{"compound": "alpha-GeSe", "space_group": "Pnma", "system": "freestanding sheet, 2-layer stack", "method": "DFT (LDA)", "remark": "doubtful", "mean electron mass [m_e]": 0.16}
{"compound": "monoclinic ordered Al0.5Ga0.5Cl3", "space_group": "C2", "method": "PBE+D3(BJ)", "remark": "doubtful", "mean electron mass [m_e]": 1.02}
{"compound": "tetragonal BaPbTi2O6", "space_group": "I4mm", "method": "r²SCAN+rVV10", "remark": "doubtful", "mean electron mass [m_e]": 0.74}
{"compound": "orthorhombic-II ZrO2", "method": "DFT-PBEsol", "mean electron mass [m_e]": 1.04}
{"compound": "tetragonal ordered Mo0.5W0.5S3", "space_group": "P4cc", "method": "TPSS", "mean electron mass [m_e]": 0.38}
{"compound": "cubic ordered K0.25Rb0.75CdCl3", "space_group": "Im-3m", "method": "DFT-PBE", "mean electron mass [m_e]": 0.25}
{"compound": "InGaScAlO6", "space_group": "Cm", "method": "DFT-PBE", "mean electron mass [m_e]": 0.35}
{"compound": "rhombohedral ordered Rb0.5K1.5SeBr3Cl3", "space_group": "R3m", "method": "r²SCAN+D3(BJ)", "remark": "doubtful", "mean electron mass [m_e]": 0.44}
{"compound": "Rb4MoS4", "space_group": "P-43m", "method": "DFT-PBE", "remark": "doubtful", "mean electron mass [m_e]": 1.01}
{"compound": "triclinic HfGeSi4N8", "space_group": "P1", "method": "GFN1-xTB (tight binding)", "remark": "doubtful", "mean electron mass [m_e]": 5.11}
{"compound": "orthorhombic TiC2O6", "space_group": "C222", "method": "DFT-PBE", "mean electron mass [m_e]": 1.95}
{"compound": "hexagonal Sc5GaN6", "space_group": "P-62m", "method": "DFT-PBEsol", "mean electron mass [m_e]": 0.44}
{"compound": "orthorhombic ordered Sn0.5Ge0.5Se", "space_group": "Pmc2_1", "method": "DFT (LDA)", "mean electron mass [m_e]": 0.23}
{"compound": "berndtite (SnS2)", "space_group": "P-3m1", "system": "freestanding sheet, 1 monolayer", "method": "DFT (LDA)", "mean electron mass [m_e]": 0.37}
{"compound": "tetragonal BeCdSn2P4", "space_group": "I-4", "method": "PBE+D3(BJ)", "remark": "doubtful", "mean electron mass [m_e]": 0.09}
{"compound": "tetragonal LiCu2VS4", "space_group": "P-42m", "method": "LAK", "remark": "doubtful", "mean electron mass [m_e]": 3.34}
{"compound": "rhombohedral Hf3Se5Te", "space_group": "R3", "system": "freestanding sheet, 1 monolayer", "method": "PBE+D3(BJ)", "mean electron mass [m_e]": 0.30}
{"compound": "Ba3Sr2Ta2Nb2O15", "space_group": "P3m1", "method": "DFT-PBEsol", "mean electron mass [m_e]": 0.78}
{"compound": "monoclinic Sn3S2Se4", "space_group": "C2/m", "method": "DFT-r2SCAN", "mean electron mass [m_e]": 0.36}
{"compound": "Y4O4Br3Cl", "space_group": "I4mm", "method": "DFT-PBE", "mean electron mass [m_e]": 0.60}
{"compound": "monoclinic ordered Sc0.8Ga0.2N", "space_group": "C2/m", "method": "DFT-PBE", "mean electron mass [m_e]": 0.30}
{"compound": "monoclinic Cd3Ga2SnO8", "space_group": "Cm", "method": "revTPSS", "mean electron mass [m_e]": 0.13}
{"compound": "hexagonal NaAgCO3", "space_group": "P6_3/mmc", "method": "DFT-r2SCAN", "mean electron mass [m_e]": 0.47}
{"compound": "hexagonal ordered In0.5Ga0.5S0.5Se0.5", "space_group": "P6_3mc", "method": "DFT-r2SCAN", "mean electron mass [m_e]": 0.16}